Computed values

Al2CuCo (space group P4/mmm, #123); AM05; average DOS within approximately ±0.2 eV of the Fermi level: 0.485 states/eV per atom; mean magnitude of the group velocity on the Fermi surface: 4.397 10⁵ m/s
CoPdNi2 (space group I4/mmm); SCAN; average DOS within approximately ±0.2 eV of the Fermi level: 1.175 states/eV per atom; mean magnitude of the group velocity on the Fermi surface: 2.889 10⁵ m/s; spin polarization P close to the Fermi level: -76.58 %; maximum spin magnetic moment on a single atom: 2.123 Bohr magnetons
TiWSi4 (space group F222); GGA-PBEsol; average DOS within approximately ±0.2 eV of the Fermi level: 0.333 states/eV per atom
ZrWC2 (space group Pmm2); SCAN; average DOS within approximately ±0.2 eV of the Fermi level: 0.695 states/eV per atom; mean magnitude of the group velocity on the Fermi surface: 3.058 10⁵ m/s
NbWS3Te (space group P3m1), -1.6% biaxial strain in the (0001) plane; rev-vdW-DF2; average DOS within approximately ±0.2 eV of the Fermi level: 0.478 states/eV per atom
CaF2-type In2Pt; GGA-PBEsol; average DOS within approximately ±0.2 eV of the Fermi level: 0.384 states/eV per atom; mean magnitude of the group velocity on the Fermi surface: 11.27 10⁵ m/s; modulus of rigidity (Hill average): 30.43 GPa; Young's modulus (Voigt–Reuss–Hill average): 83.50 GPa; elastic constant C11: 146.0 GPa; elastic constant C12: 89.98 GPa
AlB2 (space group P6/mmm, #191), +2.25% (10-10) biaxial strain, out-of-plane dimension fixed; WC (remark: doubtful); average DOS within approximately ±0.2 eV of the Fermi level: 0.132 states/eV per atom
ordered Hf0.25Ti0.75N (space group Cmmm, #65), +2% biaxial strain parallel to (001); GGA-PBEsol; average DOS within approximately ±0.2 eV of the Fermi level: 0.439 states/eV per atom; strain energy per atom: 13.44 meV atom⁻¹; average in-plane normal stress (+ tensile, − compressive): 10.83 GPa
ordered TiTe0.25S0.75 (space group P-6m2, #187), sheared by +4.5% between the [1-100] and [11-20] axes; DFT-LDA; average DOS within approximately ±0.2 eV of the Fermi level: 0.648 states/eV per atom
HfReS2Se2 (space group P-6m2); DFT-LDA; average DOS within approximately ±0.2 eV of the Fermi level: 0.440 states/eV per atom
La2RuBiO6 (space group R3, #146), P = 10 GPa; GGA-PBE; average DOS within approximately ±0.2 eV of the Fermi level: 0.348 states/eV per atom; spin polarization P close to the Fermi level: -96.68 %; maximum spin magnetic moment on a single atom: 0.758 Bohr magnetons
FeCoPtNi (space group Pmmm), +0.8% biaxial strain in the (001) plane; PW91; average DOS within approximately ±0.2 eV of the Fermi level: 0.712 states/eV per atom; mean magnitude of the group velocity on the Fermi surface: 3.370 10⁵ m/s; spin polarization P close to the Fermi level: -49.98 %; maximum spin magnetic moment on a single atom: 2.941 Bohr magnetons; strain energy per atom: 1.819 meV atom⁻¹; average in-plane normal stress (+ tensile, − compressive): 2.801 GPa
TaTiS4, sheet; GGA-PBEsol; average DOS within approximately ±0.2 eV of the Fermi level: 0.658 states/eV per atom; spin polarization P close to the Fermi level: 15.94 %; maximum spin magnetic moment on a single atom: 0.215 Bohr magnetons
Pd2CaAs2 (space group I4/mmm, #139), +3% (001) biaxial strain, out-of-plane dimension fixed; GGA-PBEsol; average DOS within approximately ±0.2 eV of the Fermi level: 0.387 states/eV per atom; strain energy per atom: 19.12 meV atom⁻¹; average in-plane normal stress (+ tensile, − compressive): 5.132 GPa
TiReS3Se (space group P3m1); r2SCAN+rVV10; average DOS within approximately ±0.2 eV of the Fermi level: 0.595 states/eV per atom
ordered PdIn0.5Al1.5 (space group Fmm2, #42); GGA-PBE; average DOS within approximately ±0.2 eV of the Fermi level: 0.403 states/eV per atom